DFT results

Cd4Hg2Se5Te [P3m1], neutral Hg vacancy (site 1 of 2), 48-atom cell | HSE06 (remark: doubtful: the run may have ended in a false, metastable or unconverged electronic or spin state) | theoretical largest gap near E_F: 0.749 eV | theoretical gap between the highest occupied and lowest unoccupied levels: 0.000 eV
indium aluminum nitride (InAl7N8) [Pm], O incorporated on the N sublattice (site 2 of 8), 1 in 16 | r2SCAN+D3(BJ) | theoretical largest gap near E_F: 2.601 eV | theoretical gap between the highest occupied and lowest unoccupied levels: 0.000 eV